Fe2Co3PdPt (Cm)
functional: r²SCAN
remark: doubtful: it includes the strain energy of another functional's geometry
energy of mixing from Fe2Co3Pt2 and Fe2Co3Pd2 in the C2/m structure: -2.458 meV/atom